Computed values

r2SCAN+rVV10 run on orthorhombic Ba2BiAs2 in Immm finished: ρλ product along the least favorable axis = 264 ×10⁻¹⁶ Ω m²
DFT (r2SCAN) run on orthorhombic La7Pt5Ag in Cmcm finished: ρλ product along the least favorable axis = 39.9 ×10⁻¹⁶ Ω m²
DFT (r2SCAN) run on monoclinic Ca4MgRh in C2/c finished: ρλ product along the least favorable axis = 25.9 ×10⁻¹⁶ Ω m²
DFT (r2SCAN) run on GdPt2Ge2 in P4/nmm finished: ρλ product along the least favorable axis = 28.5 ×10⁻¹⁶ Ω m²
DFT (r2SCAN) run on orthorhombic IrIn4S in Imma finished: ρλ product along the least favorable axis = 28.8 ×10⁻¹⁶ Ω m²
DFT (r2SCAN) run on tetragonal SrMgNiGe2 in I-4m2 finished: ρλ product along the least favorable axis = 16.6 ×10⁻¹⁶ Ω m²
DFT (r2SCAN) run on trigonal LaCu2P2 in P-3m1 finished: ρλ product along the least favorable axis = 13.9 ×10⁻¹⁶ Ω m²
DFT (r2SCAN) run on tetragonal Ti2Ge in I4/mcm finished: ρλ product along the least favorable axis = 26.4 ×10⁻¹⁶ Ω m²